DFT results

When aqueous [Hf(C3H6NO2)(OH)3(H2O)] (octahedral, singlet, ligand bound by 1 amine N and 1 carboxyl O; ligand, in any protonation state: L-alaninate) is calculated with B3LYP-D4/C-PCM with 12 explicit outer waters, the mean Hf–O_carboxyl distance is 2.156 Å, the d_av(Hf–N_amine) is 2.387 Å, the average Hf–OH bond length is 2.027 Å, the average Hf–OH₂ bond length is 2.249 Å, the number of H-bonds donated by the solute to the outer waters is 5 and the number of H-bonds accepted from outer-shell waters is 5.
When the aqueous [Hf(C2H3O2)(OH)5]²⁻ ion (pentagonal bipyramidal, singlet, ligand bound by 2 carboxyl O; ligand, in any protonation state: acetate) is calculated with B3LYP-D4/C-PCM with 12 explicit outer waters, the mean Hf–O_carboxyl distance is 2.364 Å, the average Hf–OH bond length is 2.120 Å, the number of H-bonds donated by the solute to the outer waters is 2 and the number of H-bonds accepted from outer-shell waters is 11.
When the [Hf(C2F3O2)(OH)3(H2O)3] species in an aqueous medium (capped octahedral, singlet, ligand bound by 1 carboxyl O; ligand, in any protonation state: trifluoroacetate) is calculated with B3LYP-D4/C-PCM with 12 explicit outer waters, the mean Hf–O_carboxyl distance is 2.264 Å, the average Hf–OH bond length is 2.067 Å, the average Hf–OH₂ bond length is 2.294 Å, the number of H-bonds donated by the solute to the outer waters is 7 and the number of H-bonds accepted from outer-shell waters is 5.
When the [Hf(CHO2)(OH)3(H2O)2] species in an aqueous medium (octahedral, singlet, ligand bound by 1 carboxyl O; ligand, in any protonation state: formate) is calculated with B3LYP-D4/C-PCM with 12 explicit outer waters, the mean Hf–O_carboxyl distance is 2.190 Å, the average Hf–OH bond length is 2.019 Å, the average Hf–OH₂ bond length is 2.292 Å, the number of H-bonds donated by the solute to the outer waters is 6 and the number of H-bonds accepted from outer-shell waters is 5.
We ran B3LYP-D4/C-PCM with 12 explicit outer waters on [Hf(C6H6O7)(H2O)5]2+ in water (dodecahedral, singlet, ligand bound by 1 alcohol OH and 2 carboxyl O, protonated at carboxyl O and coordinated alcohol O; ligand, in any protonation state: citrate) and found that its mean Hf–O_carboxyl distance is 2.151 Å, its mean bond length from Hf to the ligand's alcohol OH is 2.239 Å, its average Hf–OH₂ bond length is 2.230 Å, its number of H-bonds donated by the solute to the outer waters is 10 and its number of H-bonds accepted from outer-shell waters is 3.